crystal, symmetry, method, result
orthorhombic MoV3B4, Pmm2, r2SCAN, elastic constant (C11) 638 GPa; elastic constant (C12) 159 GPa; elastic constant (C13) 114 GPa; elastic constant (C22) 539 GPa; elastic constant (C23) 159 GPa; elastic constant (C33) 642 GPa
triclinic TiAg2BaSe3S, P1, r2SCAN+rVV10, shear modulus 14.8 GPa; Young's modulus 39.5 GPa; Poisson ratio 0.34; density 5.35 g/cm³; hydrostatic bulk modulus 39.5 GPa; universal anisotropy index 0.59